Computed values

TaCo4Al3 in No. 139, (100) surface plane, 6.1 Å film; HSE12 (remark: doubtful: it includes the strain energy of another functional's geometry); surface energy per unit area: 2.04 J m-2
Ag2HgGeSe4 in No. 121, (100) surface plane, 8.8 Å film; SevenNet-0 (machine-learned potential); surface energy per unit area: 0.28 J m-2
Mg2PtSn in No. 194, (0001) surface plane, 4.2 Å film; DFT (r2SCAN); surface energy per unit area: 1.00 J m-2
SrRhGa in No. 129, (101) surface plane, 11.2 Å film; PET-OMAD-S (machine-learned potential); surface energy per unit area: 0.85 J m-2
CaPtGa2 in Cmcm, (010) surface, 10.1 Å film; DFT (PBEsol); surface energy per unit area: 0.89 J m-2
ZrPd2Cu in No. 59, (100) surface plane, 6.8 Å film; vdW-DF3-opt1 (remark: doubtful: it includes the strain energy of another functional's geometry); surface energy per unit area: 1.81 J m-2
MgScZnIn in No. 216, (110) surface plane, 16.8 Å film; r²SCAN+SOC (remark: doubtful: it includes the strain energy of another functional's geometry); surface energy per unit area: 0.92 J m-2
YZrGe in No. 129, (100) surface plane, 12.4 Å film; hybrid DFT (HSE06) (remark: doubtful: it includes the strain energy of another functional's geometry); surface energy per unit area: 1.60 J m-2
TiCo in Cmcm, (001) surface, 7.9 Å film; vdW-DF3-opt1 (remark: doubtful: it includes the strain energy of another functional's geometry); surface energy per unit area: 2.53 J m-2
AgIn2PSe2 in No. 119, (100) surface plane, 6.3 Å film; DFT (r2SCAN); surface energy per unit area: 0.57 J m-2
TiIrAu in No. 12, (100) surface plane, 13.1 Å film; hybrid DFT (HSE06) (remark: doubtful: it includes the strain energy of another functional's geometry); surface energy per unit area: 2.01 J m-2
HgAsP in No. 160, (11-20) surface plane, 3.5 Å film; hybrid DFT (HSE06) (remark: doubtful: it includes the strain energy of another functional's geometry); surface energy per unit area: 0.39 J m-2
CoCu3Al4 in No. 123, (110) surface plane, 8.2 Å film; r²SCAN+rVV10; surface energy per unit area: 1.56 J m-2
Ti2TaNbN4 in No. 139, (100) surface plane, 4.3 Å film; HSEsol (remark: doubtful: it includes the strain energy of another functional's geometry); surface energy per unit area: 1.54 J m-2
Ba4ZnO in No. 63, (001) surface plane, 10.7 Å film; DFT (PBEsol); surface energy per unit area: 0.37 J m-2
MgMnPd6 in I4mm, (100) surface, 3.9 Å film; AM05 (remark: doubtful: it includes the strain energy of another functional's geometry); surface energy per unit area: 1.81 J m-2
Sc2InS in R3m, (11-20) surface, 5.3 Å film; DFT (r2SCAN); surface energy per unit area: 1.09 J m-2
Ru6Pt in No. 12, (100) surface plane, 8.8 Å film; hybrid DFT (HSE06) (remark: doubtful: it includes the strain energy of another functional's geometry); surface energy per unit area: 2.92 J m-2
TaMo2C in No. 194, (11-20) surface plane, 6.0 Å film; PET-OMat-S (machine-learned potential); surface energy per unit area: 2.63 J m-2
Ba2SrGa in No. 123, (110) surface plane, 8.7 Å film; hybrid DFT (HSE06) (remark: doubtful: it includes the strain energy of another functional's geometry); surface energy per unit area: 0.39 J m-2
CsScS2 in P63/mmc, (11-20) surface, 5.7 Å film; DFT (PBEsol); surface energy per unit area: 0.54 J m-2
BaSrMg2Bi4 in No. 107, (100) surface plane, 6.9 Å film; SOGGA (remark: doubtful: it includes the strain energy of another functional's geometry); surface energy per unit area: 0.74 J m-2
WRh3Al2 in No. 123, (110) surface plane, 12.1 Å film; PET-OMat-S (machine-learned potential); surface energy per unit area: 2.18 J m-2
CoPt2Cu in R3m, (11-20) surface, 5.3 Å film; DFT (PBEsol); surface energy per unit area: 2.26 J m-2